| compound | space group | theory | result |
|---|---|---|---|
| Al₂GeO | I-42d | r2SCAN+rVV10 | cell volume per atom 16 A^3/atom |
| intermetallic CuZnIn₂ | P6₃/mmc | HSEsol | average DOS within approximately ±0.2 eV of the Fermi level 0.310 states/eV per atom |